Simulation summary

- low-density a-InGaZnO4 (ρ = 4.75 g/cm³), O atom (neighbours Zn at 1.84 Å (which has 3 O), Zn at 1.90 Å (4 O), In at 2.07 Å (6 O)), defect-free quenched configuration #3: r2SCAN (remark: not checked against measurements; a learned potential made the glass) initial-state O 1s core-level shift (CLS) from the mean O binding energy in the defect-free film -0.28 eV